First-principles data

formula & symmetry & theory & result \\
\hline
Ti2NbRh5 & Pbam, no. 55 & r2SCAN & imaginary part of the dielectric constant due to interband transitions at 0.5 eV 86; imaginary part of the dielectric constant due to interband transitions at 0.75 eV 51; imaginary part of the dielectric constant due to interband transitions at 1 eV 41; imaginary part of the dielectric constant due to interband transitions at 1.25 eV 38; imaginary part of the dielectric constant due to interband transitions at 1.5 eV 35; imaginary part of the dielectric constant due to interband transitions at 2 eV 30 \\
BaPt2SnSb & P4/nmm & r2SCAN & DOS at the Fermi level (SOC included) 0.45 per eV per atom \\
LiPtAl2 & Fm-3m, no. 225 & r2SCAN & plasma frequency 7.19 eV; √⟨v_F²⟩ 10.9 ×10⁵ m/s; ρ0λ product 10.7 ×10⁻¹⁶ Ω m² \\
Hf3NbMn4 & Pmmm, no. 47 & r²SCAN + spin-orbit coupling & orbital contribution to the Nb magnetic moment with spins oriented along the c axis -0.025 Bohr magnetons; orbital magnetic moment of niobium with spins along the b axis -0.026 Bohr magnetons \\
NaZnAlF6 & P-31c & r2SCAN & energy separation between the two highest valence bands 0.00 eV \\
RbNiAsF6 & P3, no. 143 & r²SCAN+U shifted to the HSE06 gap & refractive index at 589 nm (E ⊥ c) 1.56; refractive index at 589 nm for light polarized along c 1.50 \\
CaMg3Br8 & R-3m, no. 166 & r²SCAN+rVV10 shifted to the HSE06 gap & photon energy at which the direct absorption coefficient reaches 1 μm⁻¹ 5.50 eV; theoretical optical absorption onset relative to Eg 0.13 eV; photon energy at which the direct absorption coefficient reaches 10 μm⁻¹ 6.35 eV; direct optical absorption coefficient α at λ = 589 nm 0.00 per μm; ideal solar conversion efficiency of a 0.5 micron thick PV cell without phonon-assisted absorption 0.0 % \\
PdSBrCl & P-1, no. 2 & r²SCAN+rVV10 & electron effective mass for density of states calculations 3.4 m₀; effective conduction band density of states (300 K) 1.6e+20 cm^-3; energy difference between the first and second conduction bands 0.00 eV; valence-band hole effective mass 2.5 m₀; DOS effective mass m*_DOS (holes) 5.1 m₀; NV (300 K) 2.9e+20 cm^-3 \\